DFT results

Formula & Case & Theory & Remark & Result \\
\hline
breakup of surface-bound CH$_3$CH$_2$CH$_3$ into surface-bound CH$_3$CHCH$_3$ and H fragments on (021)-oriented, Si-terminated C49 TiSi$_2$ (crystal axes chosen so that a < c < b) & - & optB88-vdW//rev-vdW-DF2 & not checked against measurements & ΔE of reaction with adsorbates at infinite separation -0.29 eV \\
amorphous In-Ga oxide (In:Ga = 2:1) & O atom (bonded to 2 In and 2 Ga; 2.93 Å from the defect) at an O vacancy (charge +2; the missing O was bonded to 2 In and 2 Ga; nearest metals Ga at 2.2 Å, In at 2.6 Å, In at 2.7 Å, Ga at 2.7 Å and Ga at 3.4 Å) & r2SCAN & not checked against measurements; a learned potential made the glass; without the cell's charged background, about 0.2 eV higher per unit of positive charge; with the core hole its sign may differ & initial-state O 1s core-level binding energy shift relative to the O average in the defect-free film 0.72 eV; ΔE$_B$(O 1s, initial state) with respect to the same site in the defect-free cell 0.39 eV \\
rutile TiO2 with 4 Ga for Ti and 2 O vacancies in 8 formula units & lowest arrangement found, stress-free, space group P1, the ideal rutile cell's axes a ≤ b & PBEsol & the same calculation in r2SCAN+rVV10 missed its lab check; the rutile cell is probably only metastable; undoped rutile TiO2 comes out much too soft & soft-mode frequency ω$_s$ in the a direction 230 1/cm; soft-mode frequency ω$_s$ in the b direction 97 1/cm; soft phonon frequency for polarization along c 349 1/cm; relative weight of the soft mode in the phonon part of the permittivity (E ∥ a) 0.15; proportion of the ionic dielectric response along b arising from the soft phonon 0.14; proportion of the ionic dielectric response along c arising from the soft phonon 0.16 \\
lone nickel (Ni) atom on free-standing monolayer h-BN with a six-atom vacancy (one ring) singly H-terminated at each of 6 rim atoms & - & HSE06+rVV10 on r2SCAN+rVV10 geometries & the same calculation in r2SCAN+rVV10 missed its lab check; the atom pulls one of the sheet's from its place & adsorption energy at the most stable site, relative to the isolated atom (positive = bound) 0.77 eV; E$_{TS}$ (through-sheet penetration, free atom = 0) -0.19 eV; lowest-energy-site energy with respect to an adatom on the pristine monolayer -0.54 eV; energy change from an adatom on the pristine sheet to the transition state for crossing the sheet 0.04 eV \\